DD-RSH-CAM predicts that a Ta(i) center in beta-MoSi2 (remark: the guest may have taken a host atom's site) has a shortest Ta–Mo separation, defect charge +1 of 2.45 Å and a shortest Ta–Mo separation, defect charge -1 of 2.54 Å.